Calculated properties

Compound & Space group & Case & Functional & Remark & Result \\
\hline
c-indium(III) oxide & - & substitutional Br on the O site (Br$_{O}$), charge +2, spin 1/2, about C1 symmetry, nucleus: O with 4 In at 2.12 to 2.25 Å, 2.69 Å from the atom with the most spin & hybrid DFT (HSE06) & - & net p spin on the atom (in its PAW sphere) 0.054 electrons \\
(110) ZnF$_2$ surface & - & reaction Zn* + 2 F* + NMe3(g) → Zn vacancy + ZnF2(NMe3)(g) at a top Zn atom (originally bonded to 5 F), lateral cell area of 1.65 nm² & HSE06-D3(BJ)//r2SCAN+rVV10 & not checked against measurements & overall reaction energy per atom removed 2.55 eV \\
aqueous conversion of [Sc(C4H5O6)(H2O)6]²⁺ (dodecahedral, singlet, ligand bound by 1 alcohol OH and 1 carboxyl O, protonated at alcohol O, carboxyl O and coordinated alcohol O) to [Sc(C4H5O6)(H2O)7]²⁺ (square antiprismatic, singlet, ligand bound by 1 carboxyl O, protonated at alcohol O ×2 and carboxyl O) & - & balanced by liquid water; ligand, in any protonation state: L-tartrate & ωB97M-V/SMD//B3LYP-D4 with no outer waters & not checked against measurements & standard Gibbs energy change at 25 °C 9.7 kJ/mol \\
fluorinated bixbyite Y2O3(111), with 9.3 F per nm² & - & recoil ejection of O from the surface, 1.94 nm² slab at 0 K, O launched along the outward normal from 0.35 Å below the top atom, 3 bonds to substrate Y & r2SCAN molecular dynamics & not checked against measurements & threshold recoil energy 10.6 eV; ratio of the threshold recoil energy to the frozen-atom removal energy 1.07 \\
Ru diffusion along the Σ5 (001) twist grain boundary in fcc Ir & - & - & DFT (r2SCAN) & this method missed its lab check & energy of the substitutional Ru above the most stable state of Ru there 0.00 eV; energy of the pair of substitutional Ru and a vacancy on Ir sites above the most stable state of Ru there 1.13 eV; energy of the Ru interstitial or interstitialcy above the most stable state of Ru there 2.66 eV \\
P63mc phase of GaN incorporating 1.2×10²¹ P atoms per cm³ in place of 2.78% of its N atoms & - & periodic neutral impurities, r2SCAN lattice of the undoped host, spin-orbit coupling neglected & TASK on r2SCAN geometries & not checked against measurements & dopant scattering potential for electrons (rms matrix element times cell volume, between states 0.61 Å⁻¹ apart and 1.21 eV from the band edge) 25 eV Å³ \\
hexagonal tantalum mononitride(10$\bar{1}$0) surface & P$\bar{6}$2m, No. 189 & ε-phase structure, 18.0 Å slab, with a stepped cut in a cell of 2.91 × 10.40 Å, on one of the slab's two faces, for the N atom 0.26 Å below the outermost atom & DFT (r2SCAN) & r2SCAN probably overstates the clean faces' magnetism; may depend on the slab's thickness & Bader charge -1.63 e; shortest N-Ta distance 2.088 Å \\
single Br atom on free-standing 1L h-BN with a four-atom vacancy of one N plus its three first neighbours & - & placed at its deepest site & r2SCAN+rVV10 & bonds of the sheet break open & size of the largest atomic moment that opposes the main one (in its PAW sphere) 0.51 μB; size of the largest atomic moment (in its PAW sphere) 0.62 μB \\
monoclinic zirconium dioxide & P2$_1$/c, No. 14 & substitutional Cd on the Zr site (Cd$_{Zr}$), net magnetization 1 μB (q = -1), 0 μB (q = -2) & HISS & one charge is never the lowest (negative U); this method missed its lab check & transition level above valence band (-1/-2) 1.59 eV; transition level below conduction band (-1/-2) 4.55 eV \\
the transition state of the gas-phase abstraction Co(Me-amd)2 + OH → Co(CH3NC(CH2)NCH3)(Me-amd) + H2O & - & quintet path; Me-amd: N,N'-dimethylacetamidinate & ωB97X-D3(BJ) & - & C-H distance (breaking bond) 1.48 Å; C-H Mayer bond order (breaking bond) 0.44; O-H distance (forming bond) 1.17 Å; O-H Mayer bond order (forming bond) 0.53 \\
gas-phase reaction CoCp(chd) → CoCp + chd & - & chd: 1,3-cyclohexadiene & a collision-limit estimate on CCSD(T)//PBE0-D3(BJ) & not checked against measurements; a large T1 diagnostic; the program warned about an electronic state & log10 of an upper bound on the high-pressure rate constant in s⁻¹ (200 °C) -14.8; log10 of an upper bound on the high-pressure rate constant in s⁻¹ (300 °C) -8.7; log10 of an upper bound on the high-pressure rate constant in s⁻¹ (400 °C) -4.5 \\
splitting of adsorbed SiBr$_3$ into adsorbed SiBr$_2$ and one bromine adatom on the silicon-terminated (210) face of HfSi (axis lengths b < c < a) & - & - & harmonic transition-state theory on r2SCAN+rVV10//rev-vdW-DF2 & the same calculation in rev-vdW-DF2 missed its lab check on barriers & log10 of the forward rate constant in s⁻¹ (200 °C) 11.7; log10 of the forward rate constant in s⁻¹ (300 °C) 11.9; log10 of the forward rate constant in s⁻¹ (400 °C) 12.0; log10 of the backward rate constant in s⁻¹ (300 °C, per site at unit coverages) 8.1 \\
Al,Cl-codoped polar orthorhombic Hf$_{0.5}$Zr$_{0.5}$O$_2$ (Pca2₁) with Al on 6.25% of cation sites and Cl on 3.12% of anion sites & - & fully relaxed (zero stress), one Hf$_{15}$Zr$_{15}$Al$_2$O$_{62}$Cl$_2$ SQS realization, single ferroelectric domain, Voigt axes 1 ∥ long lattice vector and 3 ∥ P counted from fluorite & DFT (r2SCAN) & not checked against measurements & piezoelectric constant d33,f of a clamped film (along c) -5.13 pm/V \\
amorphous In-Ga-Zn-O (In:Ga:Zn = 10:1:1) & - & hydroxyl's O at interstitial H (charge -1; with two electrons trapped on metals) & r2SCAN ΔSCF & a learned potential made the glass; without the cell's charged background, about 0.2 eV higher per unit of positive charge; most sites may ionize in a larger cell; some sites aren't minima in HSE06; most sites include a lasting rearrangement of the glass; most sites are probably less stable than at charge +1 & core-level O 1s binding-energy shift (relative to its element's mean in the defect-free film, mean over 30 sites) 1.30 eV; core-level O 1s binding-energy shift (relative to its element's mean in the defect-free film, lowest of 30 sites) 0.45 eV; core-level O 1s binding-energy shift (relative to its element's mean in the defect-free film, highest of 30 sites) 2.20 eV; core-level O 1s binding-energy shift (relative to its element's mean in the defect-free film, mean over the 7 sites where it's bonded to 2 In) 1.02 eV; core-level O 1s binding-energy shift (relative to its element's mean in the defect-free film, mean over the 3 sites where it's bonded to 2 In and 1 Ga) 0.99 eV; core-level O 1s binding-energy shift (relative to its element's mean in the defect-free film, mean over the 8 sites where it's bonded to 2 In and 1 Zn) 1.37 eV \\
gaseous Li(OH) & - & name: hydroxolithium & binary-encounter-Bethe (BEB) theory on G0W0 levels//ωB97X-D3(BJ) & not checked against measurements & total electron-impact ionization cross section at 70 eV 4.57 Å²; total electron-impact ionization cross section at 100 eV 4.45 Å²; total electron-impact ionization cross section at 200 eV 3.59 Å²; total electron-impact ionization cross section at 500 eV 2.15 Å²; total electron-impact ionization cross section at 1000 eV 1.31 Å² \\
gaseous Zr(NMe2)3(O2CH) & - & name: tris(dimethylamido)(formato)zirconium & binary-encounter-Bethe (BEB) theory on Hartree-Fock orbitals with an ωB97M-V threshold & not checked against measurements & peak total electron-impact ionization cross section 31.4 Å²; electron energy at the peak of the ionization cross section 80 eV \\
the aqueous oxidation of the Si-H bond of Si-H at a corner of a ten-atom cage cut from silicon and capped with H, as on a (111) face (a cluster model of silicon) by ClO⁻ & - & 3 further explicit waters, etchant at 1 mol/L, multistep oxidation & LC-ωPBE-D3(BJ)/SMD//B3LYP-D4 & this method missed its lab check; the change with temperature is unreliable; only the oxidant's O transfer was searched, and its Cl transfer may be much faster & log10 of the Eyring rate per bond in s⁻¹ (80 °C, 1 mol/L of etchant) -6.9 \\
uncovered (10$\bar{1}$0) surface of hexagonal wurtzite-type ZnO & - & ordered monolayer of the phosphonic acid C6H6F9O3P (R-PO(OH)2 → RPO3H* + H*, R = 1H,1H,2H,2H-perfluorohexyl, H* on a surface anion), areal density 2.39 nm⁻², 2-molecule supercell & rev-vdW-DF2 & not checked against measurements & reaction energy per molecule (from the uncoated surface and the gas, negative if favourable) -3.69 eV; reaction energy per area (from the uncoated surface and the gas, negative if favourable) -8.8 eV/nm² \\
reaction Ru(CH2CHCH2)2(cod)* → Ru(CH2CHCH2)2* + cod* on Ru(0001) precovered with 7.5 NH per nm² & - & 1.59 nm² cell, cod: 1,5-cyclooctadiene & optB88-vdW//rev-vdW-DF2 & the same calculation in rev-vdW-DF2 missed its lab check on clean surfaces' barriers; the layer has a lower arrangement that the search missed & activation barrier from the adsorbed reactant 2.34 eV; energy of the transition state relative to the gas-phase reactant 1.28 eV \\
rutile magnesium fluoride & - & interstitial Fe atom (Fe$_{i}$) & hybrid DFT (HSE06) & a lower state may be missing; this method missed its lab check & highest stable charge 3 e \\
antiparallel MgBr$_2$/SnSe$_2$ heterobilayer with AbC AcB stacking (MgBr$_2$ on top) & - & stacking sequence read from the bottom up, capital letters denote anions, lattice-matched by strain & rev-vdW-DF2 & not checked against measurements & valence band maximum relative to the vacuum above -6.007 eV; conduction band minimum relative to the vacuum above -5.295 eV \\
GaN(0001), with three F for every four top Ga atoms, after replacing 1.0 N per nm² by 3 F each & - & reaction N(surface) + 3/2 F2(g) → 3 F(surface) + 1/2 N2(g), lateral cell area of 1.05 nm² & HSE06//r2SCAN+rVV10 & not checked against measurements; a rebuilt layer, which a real surface needn't reach; the polar slab has an unscreened field & mean reaction energy (from zero up to this coverage) -9.99 eV \\
(2×1)-reconstructed Si$_{0.5}$Ge$_{0.5}$(100) surface with each dimer atom terminated by one hydrogen atom & - & etch step (*Ge)2(*SiH)Ge(OH) + H2O(g) + H2O(g) → (*Ge)(*SiH)Ge(OH)2 + *GeH + H2O(g) (H2O breaking the Ge-Ge back bond, with a second H2O as the proton's relay), periodic slab with a lateral area of 1.22 nm² & r2SCAN+rVV10 & this method missed its lab check on barriers; one random arrangement of the alloy & activation barrier (from the adsorbed state) 1.86 eV; transition-state energy (relative to the separated reactants) 0.83 eV; reverse barrier (from the adsorbed products) 1.01 eV \\
wurtzite-phase Al$_{0.67}$Sc$_{0.33}$N (0001) layer between two grounded Ti-terminated TiN (111) contacts & - & 8 cation planes thick, ordered alloy with zigzag chains of the rarer cation, rock-salt TiN strained to fit the film, single domain, with Y in place of all the outermost cations at its top interface, polarized toward the top interface & PBEsol on r2SCAN+rVV10 geometries & the same calculation in HSE06 missed its lab check; the electrode is strained by up to 5.6%; an interface reacted & electron barrier (interface that the polarization points away from) 0.58 eV; electron barrier (interface that the polarization points toward) 0.84 eV; hole barrier (interface that the polarization points away from) 2.30 eV; hole barrier (interface that the polarization points toward) 2.04 eV \\
amorphous Na2Si2O5 & - & one H2 molecule & r2SCAN on r2SCAN+rVV10 geometries & not checked against measurements; a learned potential made the glass & solution energy at the lowest site (from the free gas, negative if bound, median over 5 cells) -0.07 eV \\
breaking of the Si-O bond in a cluster model of SiO$_2$, Si(OSiH$_3$)(OH)$_2$-OH, on reaction with H$_2$F$_3$⁻ in the aqueous phase & - & explicit solvation by 3 further H2O, 1 mol dm⁻³ etchant, associative mechanism as an alternative to the lowest route found & PBE0-D3(BJ)/SMD//B3LYP-D4 & this method missed its lab check & Gibbs energy barrier at 25 °C (largest rise from the reactants or any minimum reached first) 47.6 kJ/mol \\
amorphous In-Ga-Zn oxide (In:Ga:Zn = 1:3:2) & - & O atom (of those within 4 Å) whose 1s level changes most at an O vacancy (charge 0) & LAK with a full core hole on r2SCAN geometries & such values missed their lab check; a learned potential made the glass; some sites include a lasting rearrangement of the glass & shift of the onset of the O K-edge absorption (relative to the same atom without the defect, mean over the 4 sites where it's bonded to 1 In, 2 Ga and 1 Zn) -0.50 eV; shift of the onset of the O K-edge absorption (relative to the same atom without the defect, mean over the 3 sites where it's bonded to 1 In, 1 Ga and 1 Zn) -0.15 eV; shift of the centroid of the O K-edge absorption (relative to the same atom without the defect, mean over 32 sites) 0.01 eV; shift of the centroid of the O K-edge absorption (relative to the same atom without the defect, lowest of 32 sites) -0.42 eV; shift of the centroid of the O K-edge absorption (relative to the same atom without the defect, highest of 32 sites) 0.48 eV \\
SnSSe on SnS$_2$ with the Se plane at the interface (Se-Sn-S upward), midway between AbC AbC and AbC BcA stacking & - & stacking sequence read from the bottom up, capital letters denote anions, lattice-matched by strain & HSE06-D3(BJ) on r2SCAN+rVV10 geometries & not checked against measurements; sensitive to the layer spacing, which this method didn't relax & energy relative to AbC AbC stacking 30.94 meV per unit cell \\
breaking of the Mo-O bond in a cluster model of MoO$_3$, MoO$_2$(OH)-OMoO$_2$OH, on reaction with OH⁻ in the aqueous phase & - & 6 extra explicit H2O, [etchant] = 1 M, hydrolysis pathway & LC-ωPBE-D3(BJ)/SMD//B3LYP-D4 & this method missed its lab check; the change with temperature is unreliable; the metal has fewer neighbors than in many solids, so may react far more easily than its film; the metal may hold too few waters; ωB97M-V's barriers on metals are below measured ones; forms with a further bridge, which can be much lower, were left out & log10 of the Eyring rate per bond in s⁻¹ (80 °C, 1 mol/L of etchant) 7.3 \\
S in place of one Ti atom 4.2 Å below the TiN(100) surface & - & - & BEEF-vdW on rescaled rev-vdW-DF2 geometries & the same calculation in rev-vdW-DF2 missed its lab check on pure metals & substitution energy (S taken from gaseous H2S minus H2, Ti returned to solid Ti) 7.41 eV \\
amorphous In-Zn-O with In:Zn = 1:3 & - & In atom (bonded to 6 O; 3.54 Å from the defect) at an O vacancy with one H 3.4 Å away (charge -1; as H on metal; the missing O was bonded to 4 Zn; the metals nearest to the vacant site are In at 1.8 Å, Zn at 1.9 Å, Zn at 1.9 Å, Zn at 2.7 Å and Zn at 3.1 Å) & HSE06 on r2SCAN geometries & such values missed their lab check, which had only other elements; a learned potential made the glass; it may ionize in a larger cell; metals trap two of the electrons, and in HSE06 such forms are almost never as stable as charge +1 & quadrupole coupling C_Q of ¹¹⁵In -215 MHz \\
amorphous SiO$_2$ with 4.1 × 10¹⁴ F atoms/cm² & - & etch step (*O)3SiF + CF4(g) → (*O)2SiF2 + *OCF3 (CF4 breaking the Si-O back bond), at the Si atom initially bonded to one F (1.56 Å) and three O (1.61, 1.62, 1.64 Å), 1.64 Å bond cleaved, 1.45 nm² surface cell & HSE06-D3(BJ)//r2SCAN+rVV10 with a ωB97M-V cluster correction & not checked against measurements; one patch of a glass that a learned potential made; one site of one small amorphous model; the surface is metastable, as it has a lower form & adsorption energy before reaction (negative if bound) -0.24 eV; reaction energy (from the separated reactants to the product) -1.31 eV \\